DFT results

HSE06 predicts that O interstitial near the amorphous HfO2/amorphous SiO2 interface (1.8 Å into the amorphous HfO2 from interface 2, bonded to 4 Hf at charge +2, bonded to 2 Hf + 1 Si at charge -2) (remark: one site in one model; a metastable level; includes a wider rearrangement of the stack; the defect moves or rebonds away from this site; not converged with the cell's size; its depth differs with its charge; this method missed its lab check) has a transition level above valence band of amorphous HfO2 (-1/-2) of 1.09 eV, a transition level below conduction band of amorphous HfO2 (-1/-2) of 4.47 eV, a transition level above valence band of amorphous SiO2 (-1/-2) of 1.58 eV and a transition level below conduction band of amorphous SiO2 (-1/-2) of 5.89 eV.

HSE06 gives a complex of an As-for-Si substitution and a B-for-Si substitution in α-quartz SiO2 (charge -1, spin 1/2, about C1 symmetry, nucleus: As with 4 O at 1.75 to 1.89 Å, part of the defect and with the most spin) (remark: this charge is never the stable one; the isotropic part lacks core polarization; in a test radical the isotropic part was over 25% off the all-electron value) a principal ⁷⁵As hyperfine value (smallest in size) of 3589 MHz, a principal ⁷⁵As hyperfine value (middle in size) of 3640 MHz and a principal ⁷⁵As hyperfine value (largest in size) of 3861 MHz.

transition-state theory on r²SCAN+rVV10 gives dicarbonyl(cyclopentadienyl)cobalt adsorbed on amorphous Al2O3 surface bearing 7.2 OH groups per nm² (supercell area 1.11 nm², p_gas = 10 Pa) (remark: not checked against measurements; includes a surface proton's move; one patch of a glass that a learned potential made; the slab has a lower form) a log10 of the equilibrium fractional coverage by the intact molecule, ignoring reactions (250 °C) of -6.0.

harmonic transition-state theory on RPBE//rev-vdW-DF2 predicts that the reaction Rh(acac)(cod)* → Rh(CH3C(O)CHC(CH2)O)(cod)* + H* on Rh(111) precovered with 0.6 acac per nm² (1.57 nm² cell, acac: acetylacetonate, cod: 1,5-cyclooctadiene) (remark: any barrier to entering the layer is left out; may be too fast, as any rise to the separated fragments isn't counted) has a log10 of the reaction probability per collision from the gas (300 °C, if the layer doesn't block it) of -16.8.

r²SCAN+SOC gives Au (at the r2SCAN equilibrium geometry) a ballistic conductance per area (across the (001) plane) of 0.865 ×10¹⁵ S/m², a ballistic conductance per area (across the (110) plane) of 0.900 ×10¹⁵ S/m² and a ballistic conductance per area (across the (111) plane) of 0.841 ×10¹⁵ S/m².

ωB97M(2)//PBE0-D3(BJ) predicts that the gas-phase reaction SiF3(OtBu) → SiF3 + OtBu (remark: not checked against measurements) has a bond dissociation enthalpy at 298 K of 534.3 kJ/mol.

PBEsol gives GdAlO3 (perovskite) (stress-free Pnma crystal, a ≤ b ≤ c along the pseudocubic cell edges) (remark: the same calculation in r2SCAN+rVV10 missed its lab check) a soft-mode frequency along a of 208 cm-1, a soft-mode frequency along b of 211 cm-1, a soft-mode frequency along c of 211 cm-1, a soft-mode share of the ionic permittivity along a of 0.63, a soft-mode share of the ionic permittivity along b of 0.32 and a soft-mode share of the ionic permittivity along c of 0.32.

r²SCAN+rVV10//rev-vdW-DF2 predicts that the reaction cyclo[CH2CH2CHCHCH]* → CpH* + H* on Ni-terminated δ-Ni2Si(100) (axes b < a < c) (remark: not checked against measurements) has a reaction energy (each species adsorbed separately) of -0.39 eV.

r2SCAN gives HfO2 in the polar orthorhombic Pca2_1 phase ((111) thin film under -1% biaxial strain) (remark: not checked against measurements) a mean static permittivity (at fixed strain) of 20.9, a static permittivity normal to the film (at fixed strain) of 21.7, a mean optical permittivity of 4.72, a static permittivity along the long axis a (at fixed strain) of 18.6, a static permittivity along b (at fixed strain) of 22.8 and a static permittivity along the polar axis c (at fixed strain) of 21.3.

PBEsol + Boltzmann transport with a constant relaxation time predicts that CoYGe2 (Cmcm) (r²SCAN geometry, c < a < b setting) (remark: the same calculation in r2SCAN missed its lab check on Hall coefficients for a constant mean free path; so anisotropic that a polycrystal's value can lie far from the mean) has an ordinary weak-field Hall coefficient at 295 K (negative if electron-like) (field along a) of 2.88 ×10⁻¹⁰ m³/C, an ordinary weak-field Hall coefficient at 295 K (negative if electron-like) (field along b) of 0.579 ×10⁻¹⁰ m³/C, an ordinary weak-field Hall coefficient at 295 K (negative if electron-like) (field along c) of 1.38 ×10⁻¹⁰ m³/C and an ordinary weak-field Hall coefficient at 295 K (negative if electron-like) (averaged over directions) of 1.61 ×10⁻¹⁰ m³/C.

HISS predicts that N on O's site in amorphous In-Ga oxide (In:Ga = 1:5) (at an O site originally bonded to Ga at 1.91 Å, Ga at 2.06 Å, Ga at 2.07 Å, In at 2.33 Å, Fermi level at the conduction band minimum, against ½N2 and ½O2) (remark: a learned potential made the glass; not checked against measurements, and a related check on crystals missed; one site in one model) has a formation energy (charge +1) of 6.92 eV and a formation energy (charge -1) of 2.81 eV.

B2GP-PLYP-D3(BJ)//ωB97X-D3(BJ) predicts that the gas-phase DEA reaction WCl6 + e⁻ → WCl5⁻ + Cl (remark: not checked against measurements) has a thermochemical threshold energy at 0 K of -0.96 eV.

PBEsol gives Sc-doped wurtzite AlN with Sc on 16.7% of cation sites ((0001) film, -1% biaxial strain, Al40Sc8N48 SQS cell, homogeneous polarization switching via the h-BN-like structure) a spontaneous polarization (half the charge switched along c) of 128.0 μC/cm².

transition-state theory on r²SCAN+rVV10 predicts that the reaction AlMe2(OiPr) → C5H12AlO* + H* (by C-H scission; AlMe2(OiPr) = isopropoxodimethylaluminium) on bare Cu(111) surface (supercell area 0.88 nm², p_gas = 10 Pa) (remark: this method missed its lab check on sticking probabilities) has a Arrhenius activation energy of the reaction from the adsorbed state (250 °C) of 0.67 eV, a log10 of the prefactor of the reaction from the adsorbed state in s⁻¹ (250 °C) of 12.8, a log10 of the rate constant of the reaction from the adsorbed state in s⁻¹ (250 °C) of 6.4, a log10 of the reverse rate constant in s⁻¹ (250 °C) of 10.4 and a log10 of the reaction probability per collision (250 °C) of 0.0.

r²SCAN+rVV10 gives Ca-doped orthorhombic Pbcn HfO2 with 3.12% of cation sites doped and charge-compensating O vacancies on 1.56% of O sites (in-plane lattice fixed to the polar phase's (001) plane at -2% biaxial strain, most stable orientation of this phase, one Hf31CaO63 special quasirandom structure) (remark: not checked against measurements) an energy relative to the polar Pca21 film of 52.2 meV per formula unit.

r2SCAN predicts that a Mn-for-Si substitution in α-Si3N4 (Wyckoff position 6c, coordinated by 4 N at an average distance of 1.74 Å) has a local moment on the Mn atom (charge -1, in its PAW sphere) of 3.55 μB and a local moment on the Mn atom (charge -2, in its PAW sphere) of 4.28 μB.